DFT results

When an O atom (bonded to 2 In and 2 Zn; 3.43 Å from the defect) at an O vacancy (charge +2; the missing O was bonded to 2 In, 1 Ga and 1 Zn; nearest metals Zn at 2.1 Å, In at 2.4 Å, Ga at 2.5 Å, In at 2.7 Å and Zn at 3.3 Å) in amorphous In-Ga-Zn oxide (In:Ga:Zn = 3:1:1) is calculated with HSE06 on r2SCAN geometries (remark: such values missed their lab check; a learned potential made the glass; includes a lasting rearrangement of the glass), the quadrupole coupling C_Q of ¹⁷O is 2.49 MHz.
We ran LAK on r2SCAN geometries on an O atom (bonded to 4 In; 3.49 Å from the defect) at an O vacancy (charge +2; the missing O was bonded to 3 In and 1 Zn; nearest metals Zn at 2.3 Å, In at 2.3 Å, In at 2.4 Å, In at 2.7 Å and Zn at 3.1 Å) in a-InGaZnO (In:Ga:Zn = 10:1:1) (remark: such values missed their lab check; a learned potential made the glass) and found that its quadrupole coupling C_Q of ¹⁷O is 0.87 MHz.
When an O atom (bonded to 2 In, 1 Ga and 1 Zn; 2.79 Å from the defect) at an O vacancy (charge +2; the missing O was bonded to 3 In and 1 Zn; nearest metals In at 1.8 Å, Zn at 2.2 Å, In at 2.4 Å, In at 2.6 Å and Zn at 3.3 Å) in melt-quenched amorphous InGaZnO4 (quench rate 270 K/ps) is calculated with HSE06 on r2SCAN geometries (remark: such values missed their lab check; a learned potential made the glass; includes a lasting rearrangement of the glass), the quadrupole coupling C_Q of ¹⁷O is 4.15 MHz.
We ran HSE06 on r2SCAN geometries on an O atom (bonded to 1 In, 1 Ga and 2 Zn; 2.85 Å from the defect) at an O vacancy holding one H (charge +1; as H on metal; the missing O was bonded to 1 Ga and 2 Zn; nearest metals Ga at 1.7 Å, Zn at 1.9 Å, Zn at 2.9 Å, Ga at 3.4 Å and Zn at 3.4 Å) in amorphous In-Ga-Zn oxide (In:Ga:Zn = 1:1:4) (remark: such values missed their lab check; a learned potential made the glass) and found that its quadrupole coupling C_Q of ¹⁷O is 1.58 MHz.
We ran r2SCAN on an O atom (bonded to 1 In, 1 Ga and 1 Zn at 1.84 to 2.12 Å) (the lower in coupling of 2 such) in amorphous In-Ga-Zn oxide (In:Ga:Zn = 2:1:1) (defect-free, quenched sample 5) (remark: such values missed their lab check; a learned potential made the glass) and found that its quadrupole coupling C_Q of ¹⁷O is 4.86 MHz and its field-gradient asymmetry η is 0.22.
When an O atom (bonded to 4 In at 2.08 to 2.26 Å) in non-crystalline In2O3 (sample 1, generated by quenching, no defect introduced) is calculated with r2SCAN (remark: such values missed their lab check; a learned potential made the glass), the quadrupole coupling C_Q of ¹⁷O is 2.02 MHz and the field-gradient asymmetry η is 0.19.
When an O atom (bonded to 1 In, 1 Ga and 2 Zn; 3.16 Å from the defect) at an O vacancy (charge 0; the missing O was bonded to 1 In, 2 Ga and 1 Zn; nearest metals Ga at 1.6 Å, In at 1.6 Å, Zn at 1.9 Å, Ga at 3.2 Å and Ga at 3.2 Å) in a-InGaZnO (In:Ga:Zn = 1:2:1) is calculated with HSE06 on r2SCAN geometries (remark: such values missed their lab check; a learned potential made the glass; includes a lasting rearrangement of the glass), the quadrupole coupling C_Q of ¹⁷O is 2.28 MHz.
When an O atom (bonded to 2 In and 1 Ga at 1.91 to 2.11 Å) in amorphous In-Ga-Zn oxide (In:Ga:Zn = 2:2:1) (defect-free, quenched sample 6) is calculated with HSE06 on r2SCAN geometries (remark: such values missed their lab check; a learned potential made the glass), the quadrupole coupling C_Q of ¹⁷O is 5.39 MHz.